amorphous InGaZnO$_4$ cooled from the melt at 3 K/ps, Ga atom (neighbours O at 1.78, 1.81, 1.86 and 2.00 Å; nearest metal Ga at 2.76 Å; 3.74 Å from the defect) at an O vacancy (charge +2; the missing O was bonded to 2 In, 1 Ga and 1 Zn; nearest metals Zn at 2.0 Å, In at 2.4 Å, Ga at 2.6 Å, In at 2.8 Å and Zn at 3.2 Å)
functional: HSE06 ΔSCF on r²SCAN geometries
remark: not checked against measurements; a learned potential made the glass; without the cell's charged background, about 0.2 eV higher per unit of positive charge
Ga 2p XPS binding energy shift vs. the mean over Ga atoms in the defect-free film: 0.39 eV